Calculated properties

Crystal  Space group  Theory  Shear modulus (Hill average) [GPa]  Young's modulus (Hill average) [GPa]  Poisson's ratio (Hill average)  Longitudinal speed of sound in a polycrystal [km/s]  Transverse speed of sound in a polycrystal [km/s]  Elastic Debye temperature [K]
AlGaS$_{3}$  Cm  MACE-MPA-0 (machine-learned potential)  30.54  80.07  0.311  5.843  3.061  377.7